Simulation summary

- Hf-Rh compound HfRh₃ [Pm3̄m], (110) face: r2SCAN surface energy per unit area 2.51 J/m^2
- barium indium antimonide BaIn₂Sb₄ [Pnma]: r2SCAN+rVV10 r2SCAN-BTE κ_l ∥ a at 300 K 0.86 W/mK, BTE-calculated b-direction phonon thermal conductivity κ_ph at 300 K in r2SCAN 1.60 W/mK, r2SCAN BTE lattice thermal conductivity along c at 300 K 0.62 W/mK, phonon MFP at 50% of cumulative κ_L at 300 K from the Boltzmann transport equation with r2SCAN 24.9 nm, κ_L (avg., isotopically pure, 300 K, r2SCAN-BTE) 1.03 W/mK, Γ_4ph/Γ_total of heat-carrying phonons at 300 K (r2SCAN, BTE) 9.0 % [expt.: thermal conductivity = 1.7 W/(m K) (298 K, total, ingot sample, p-type), thermal conductivity = 1.7 W/(m K) (polycrystal, 298 K, ingot sample, total, approximate)]
- Ta3Zn3N [Fd-3m]: r2SCAN bulk modulus K 203 GPa
- ternary skutterudite Ge₃Ir₂S₃ (0001): r2SCAN ionization potential 5.74 eV
- thulium nickel germanide Tm₆Ni₂Ge [Immm]: r2SCAN V/N 22.9 Å³/atom
- hafnium oxide Hf₅O₂ [C2/c], (201̄) face: r2SCAN WF 4.27 eV
- LuInO3 [Ibca], temperature: 300, mass of: In, mass: 27.0: Boltzmann equation in r2SCAN, with In's mass set to 27 relative coherence contribution to the lattice thermal conductivity at 300 K (BTE, r2SCAN, one element's mass changed) 6.76 %, 4-phonon to total scattering rate ratio τ_4ph⁻¹/τ_tot⁻¹ for heat-carrying modes with one element's mass rescaled (phonon BTE, r2SCAN, 300 K) 2.4 %, Λ_50 at 300 K (phonon BTE, r2SCAN, mass of one element changed) 105.8 nm, κ_L along a at 300 K (BTE, r2SCAN, one element's mass modified) 11.21 W/mK, b-direction κ_ph at 300 K from the Peierls–Boltzmann equation at the r²SCAN level, with one element assigned a different atomic mass 11.06 W/mK, phonon thermal conductivity in the c direction at 300 K from the BTE with r2SCAN force constants and one element assigned a different mass 8.70 W/mK
- Ta₄CN [C2/m]: r2SCAN V/N 13.6 Å³/atom
- Gd-Cd-Sn compound GdCdSn [P6̄2m]: r2SCAN V/N 25.8 Å³/atom
- Cu-Ag compound Cu₅Ag₂ [I4/mmm]: r2SCAN, with independent particles imaginary part of the film's refractive index at 248 nm 1.79, film refractive index at 248 nm 1.46
- NbMn2 [P63/mmc]: r2SCAN solar absorptivity of a planar surface 40 %, T_vis (daylight, 10 nm thick film) 16 %, negative of the ratio of the real to the imaginary part of the permittivity at 633 nm 0.00, reflectance R at λ = 633 nm 60 %, mean imaginary relative permittivity ε″ due to interband transitions in the 800–2500 nm range 46.2, ⟨σ_abs⟩/V over the 700–1350 nm band for a small sphere in H₂O 3.3 μm² per μm³
- Sc₆GeS₃ [P2₁/m]: r2SCAN ρ(300 K) for 8 nm × 8 nm wire (r2SCAN, SOC-corrected where applicable) 163.5 μΩ·cm, r2SCAN Drude scattering time τ of electrons at 300 K, including any SOC correction 9.3 fs, phonon-limited resistivity at 77 K from the Ziman formula (r2SCAN, including any spin-orbit correction) 20.31 μΩ·cm, r2SCAN plasma frequency 1.92 eV, r2SCAN phonon-limited temperature coefficient of resistivity α at 300 K with any correction for spin-orbit coupling 0.373 % per K, ρ_max/ρ_min over directions (r2SCAN, SOC-corrected where applicable) 1.32
- rubidium magnesium sulfide Rb₂Mg₂S₃ [C2/m]: HSE06 magnetization M 0.00 μB per atom
- Cs2PdCl6 [Fm-3m]: HSE06 calculated energy gap 2.48 eV
- Li₂Cu₅Si₄O₁₄ [P1̄]: Boltzmann equation in r2SCAN+U (remark: without scattering by spins) κ_lat anisotropy (most conductive over least conductive direction) at T = 300 K calculated with r2SCAN+U 2.75, r2SCAN+U phonon thermal conductivity at 300 K in the direction of poorest heat conduction 2.18 W/mK, orientation-averaged phonon thermal conductivity at T = 300 K from r²SCAN+U Boltzmann transport calculations 4.36 W/mK
- SnGe2Si [I-42d]: r2SCAN, harmonic maximum phonon frequency (r2SCAN) 392 cm⁻¹, DFT (r2SCAN) frequency of the lowest-lying period-doubling lattice mode (imaginary taken as negative) 57 cm⁻¹, upper-to-lower edge frequency ratio of the lowest phonon band gap (r2SCAN, 1 if no gap) 1.48, C_V per unit volume at 298 K (r²SCAN, harmonic) 1.52 MJ/(m³·K)
- MgAl2SnAs4 [I-42m]: r2SCAN, on the structure from HSEsol optical relative permittivity at the r²SCAN level 8.90
- Nd₃NTe₃ (001) [Pnma]: r2SCAN surface energy per unit area 0.31 J/m^2
- AgCu₂SbS₄ [I4̄]: r2SCAN+rVV10 magnetization M 0.00 μB per atom
- rubidium copper hafnium selenide RbCuHfSe₃ [Cmcm]: r2SCAN bulk modulus K 38 GPa
- zinc-blende ZnSe [F-43m]: DD-RSH-CAM with spin-orbit coupling calculated energy gap 2.91 eV [expt.: band gap = 2.82 eV (zincblende, 0 K)]
- Mn-Rh compound Mn₃Rh₁₃ [Amm2], (122) face: r2SCAN surface energy per unit area 2.30 J/m^2
- Zn2Si3O8 [P4332]: G₀W₀@r2SCAN (with r2SCAN's spin-orbit coupling added) calculated E_g^dir (G0W0+SOC) 7.38 eV, lowest direct bandgap relative to the fundamental bandgap (one-shot GW with spin-orbit interaction) 0.10 eV
- Cu9(PO4)8 [P-1]: r2SCAN+U (remark: the magnetic order is undecided) magnetization M 0.06 μB per atom